Computed values

When SnPbGe2Se4 in P4/mmm is calculated with r2SCAN meta-GGA (remark: doubtful: the cell and its end members may not have kept one structure), the energy of mixing ΔE_mix (reference states: SnPb3Se4 and SnGe3Se4, both in space group Pm-3m) is 40.92 meV atom⁻¹.